{"compound": "CH3-terminated amorphous SiO2 (4.1 Si-CH3 nm⁻²)", "system": "C atom (in C4H10Al; bonded to 3 H and C; one of 2 alike) of reacted AlEt3 (split into C4H10Al (on O) and C2H5 (on Si)), coverage 0.69 × 10¹⁴ cm⁻²", "method": "r²SCAN+rVV10", "remark": "one small patch, and a learned potential made the glass; other products may be lower", "C–H bond length [Å]": 1.09, "d(C–C) [Å]": 1.54, "height h above the top non-H atom of the adsorbate-free slab [Å]": 3.6}